compound; case; functional; remark; Al segregation energy ΔE_seg (mid-film reference, negative when energetically preferred) [eV per Al]
slab model of the orthorhombic Pca21 ZrO2 (001) surface (free-standing, 6 cation layers); polar axis c, 1×2 cell, with 2 × (OH⁻ added on the positive face and H⁺ added on the negative face), doped with 1 Al for Zr and 1 interstitial H per 53 Å² cell, dopants in the outermost cation layer at the polarization's negative face; r2SCAN+rVV10; this method missed its lab check; -1.375
slab model of the orthorhombic Pca21 HfO2 (001) surface (free-standing, 6 cation layers); polar c axis, 1×2 cell, 2 OH⁻ on the P+ face and 2 H⁺ on the P− face, 2 Al_Hf + 1 V_O per 52 Å² cell, Al in the outermost cation layer of the P− face; r2SCAN+rVV10; "this method missed its lab check; the doped film is only metastable with the dopants in the middle"; -1.135